Within r2SCAN meta-GGA, perovskite YGaO3 [Pnma] (no spin) is found to have a bulk modulus B0 of 201 GPa.
Within DFT (PBE), ZnBeO2 [Pna21] is found to have a bulk modulus B0 of 165 GPa.
Within r2SCAN meta-GGA, Zr2SbAs [R3m] is found to have a bulk modulus B0 of 112 GPa.
Within r2SCAN meta-GGA, nitratine (NaNO3) [R-3c] is found to have a bulk modulus B0 of 32 GPa. Experiment gives it a bulk modulus of 26.7 GPa.
LaEu2Be2Si4 [Amm2] was studied in r2SCAN meta-GGA, where its bulk modulus B0 equals 76 GPa.
Within r2SCAN meta-GGA, BaNb4O6 [P4/mmm] is found to have a bulk modulus B0 of 203 GPa.
Within r2SCAN+rVV10, RuPSe [P21/c] is found to have a bulk modulus B0 of 169 GPa.
Within r2SCAN meta-GGA, SrEuGa4H4 [P-3m1] is found to have a bulk modulus B0 of 52 GPa.
Within r2SCAN+rVV10, Tl2HgGeSe4 [I-42m] is found to have a bulk modulus B0 of 32 GPa.
Within r2SCAN+rVV10, RbBaBiSnTe4Se [Cmc21] is found to have a bulk modulus B0 of 25 GPa.
Within r2SCAN+rVV10, NaNbV2O8 [P21/m] is found to have a bulk modulus B0 of 57 GPa.
Within r2SCAN meta-GGA, ScPdZn2 [Cmcm] is found to have a bulk modulus B0 of 107 GPa.
Ta5W2Re2Sn [R-3m] was studied in r2SCAN meta-GGA, where its bulk modulus B0 equals 252 GPa.
Mo2ZnN [P-6m2] was studied in r2SCAN meta-GGA, where its bulk modulus B0 equals 223 GPa.
HfTaRu2 [Fm-3m] (no spin) was studied in DFT (PBE), where its bulk modulus B0 equals 223 GPa.
Within r2SCAN meta-GGA, monoclinic NaOH is found to have a bulk modulus B0 of 19 GPa.